Simulation summary

[DFT (PBEsol)] GeSb2Te4 (GST-124), two-dimensional structure: lowest optical phonon at the zone centre (negative if imaginary) = 37.00 cm⁻¹
[DFT (PBEsol)] HgP2 [P4_32_12]: lowest optical phonon at the zone centre (negative if imaginary) = 31.23 cm⁻¹